compound & case & functional & remark & peak total electron-impact ionization cross section [Å²] & electron energy at the peak of the ionization cross section [eV] \\
\hline
gaseous MoMeF3 & name: trifluoro(methyl)molybdenum & binary-encounter-Bethe (BEB) theory on G0W0 levels//ωB97X-D3(BJ) & not checked against measurements & 11.4 & 96 \\